When ErB₃O₆ (R3, No. 146) is calculated with PBE (remark: 4f moments left out), the net magnetization is 0.0 Bohr magnetons per atom.
When orthorhombic SrCuO₂ is calculated with r2SCAN, the maximum local magnetic moment is 0.50 Bohr magnetons, the spontaneous magnetization is 0.00 T and the energy of the lowest non-ferromagnetic order relative to the ferromagnetic state is -87 meV per magnetic atom.
When LiScTiO4 (Pmc21) is calculated with r2SCAN, the formation energy is -3.3 eV atom⁻¹.
When As3SeS5I (P-1) is calculated with r2SCAN+D4, the crystallographic density Dx is 3.31 g cm⁻³ and the decomposition energy (negative if stable) is 100 meV/atom.
When VTcF₆ (R3̄, No. 148) is calculated with HSE06+D3, the formation energy is -2.7 eV atom⁻¹.
We ran r2SCAN on Sr₃Al₂Si₃ (P6̄2m, No. 189) and found that its formation energy is -0.4 eV atom⁻¹.
We ran r2SCAN on KSCN (Pbcm, No. 57) and found that its calculated band gap is 4.5 eV.
When CoInCm₂O₆ (P2₁/c, No. 14) is calculated with r2SCAN, the shear modulus is 72 GPa and the Young modulus is 191 GPa.
We ran r2SCAN on Sc₂Re₃Os (P6₃/mmc, No. 194) and found that its volume per atom is 17 A^3/atom.
We ran r2SCAN+U+rVV10 on NbWCl6 (C2) and found that its maximum local magnetic moment is 1.55 Bohr magnetons and its spontaneous magnetization is 0.00 T.
We ran r2SCAN linear response on Na₁₀Mn₁₃P₁₂ (Pmm2, No. 25) (transition: Curie) and found that its linear-response Curie–Weiss temperature ΘCW is -2920 K.
When AuAlSiTe₄ (C2, No. 5) is calculated with r2SCAN, the crystallographic density Dx is 5.40 g cm⁻³, the decomposition energy (negative if stable) is 34 meV/atom and the atomization energy per atom is 3.20 eV atom⁻¹.